{"formula": "Sr2Cu4AuAs3", "sg": "P-4m2, #115", "xc": "DFT (r2SCAN)", "DOS(EF) [per eV per atom]": 0.26}
{"formula": "ZrPdZn2", "sg": "P21/m, #11", "xc": "DFT (r2SCAN)", "DOS(EF) [per eV per atom]": 0.73}